Calculated properties

We ran DFT-LDA on InAgAuCa [F-43m] (remark: doubtful: it includes the strain energy of another functional's geometry) and found that its formation energy from the elements is -0.47 eV/atom.
When ordered Hf1.5Zr0.5Pd [P4mm] is calculated with SCAN+rVV10 (remark: doubtful: it includes the strain energy of another functional's geometry), the formation energy from the elements is -0.56 eV/atom.
When LaY5As6 [C2/m] is calculated with PET-OMAD-S (machine-learned potential), the formation energy from the elements is -1.54 eV/atom.
We ran PET-OMat-S (machine-learned potential) on Pd2NbZr3 [P4/mmm] and found that its formation energy from the elements is -0.42 eV/atom.
When Nb8Ta3AlMo4 [Pm-3m] is calculated with PET-OMat-S (machine-learned potential), the formation energy from the elements is -0.06 eV/atom.
When Hf2Ti4PdSb [Pm] is calculated with r2SCAN meta-GGA, the formation energy from the elements is -0.35 eV/atom.
When AlScYMg [F-43m] is calculated with DFT-LDA (remark: doubtful: it includes the strain energy of another functional's geometry), the formation energy from the elements is -0.29 eV/atom.
When Ni3RuGe2 [Pmc21] is calculated with MS-PBEl (remark: doubtful: it includes the strain energy of another functional's geometry), the formation energy from the elements is -0.31 eV/atom.
When Bi3Sb2Te2 [C2/m] is calculated with DFT (PBEsol), the formation energy from the elements is -0.02 eV/atom.
When YNaSSe [R3m] is calculated with DFT-LDA (remark: doubtful: it includes the strain energy of another functional's geometry), the formation energy from the elements is -1.95 eV/atom.
We ran r2SCAN meta-GGA on IrCs4O4 [C2/m] and found that its formation energy from the elements is -1.36 eV/atom.
When Zn6Au8FeMn [I4/mmm] is calculated with WC (remark: doubtful: it includes the strain energy of another functional's geometry), the formation energy from the elements is -0.17 eV/atom.
We ran HSE06 hybrid DFT on Ir10NbZr [C2/m] and found that its formation energy from the elements is -0.50 eV/atom.
When Al4Ni2NbTa [Cm] is calculated with r²SCAN+rVV10, the formation energy from the elements is -0.24 eV/atom.
We ran r2SCAN meta-GGA on CaRhBi2 [P4/nmm] and found that its formation energy from the elements is -0.54 eV/atom.
We ran DFT (PBEsol) on CsRbPuO2Br4 [Cm] and found that its formation energy from the elements is -2.01 eV/atom.